crystal, symmetry, case, method, remark, result
InAlSb2, R3m, -, r2SCAN, -, volume 32.3 Å³/atom
Pd3AuCu4, Pmm2, -2% uniaxial deformation along [001], PBEsol, "doubtful: the k-mesh, or the interpolation on it, may be too coarse", average DOS within approximately ±0.2 eV of the Fermi level 0.414 states/eV per atom